Simulation summary

compound; symmetry; case; method; remark; result
BaSr3O4; Pm-3m; +2% biaxial strain in the (001) plane; r2SCAN meta-GGA; without LO-TO splitting; ω_max(Γ) 316 cm⁻¹
NiSi2P3; Imm2; +2% uniaxial strain along [100]; r2SCAN meta-GGA; -; "d_max from P to its first coordination shell 2.274 Å; mean lateral strain ε_lat -0.501 %"